Simulation summary

Within PET-OMat-S (machine-learned potential), tetragonal ordered K0.5Li0.5InSe2 (space group No. 82) (remark: doubtful: it relaxed to a cell whose proportions differ from the given one's by over 8%) is found to have a min. optical phonon freq. at Γ (imag. as negative) of 45.96 cm-1.

Within r2SCAN+rVV10, cubic PbPt2Sc (space group No. 225) is found to have a theoretical energy band gap of 0.00 eV.

Within sX-LDA, ZnIn4P4S (space group R3m) is found to have a theoretical energy band gap of 0.88 eV.

Within vdW-DF-cx, hexagonal NiLuAs (space group No. 194) (remark: doubtful) is found to have a density of states N(E) averaged over approximately E_F ± 0.2 eV of 0.344 states/eV per atom.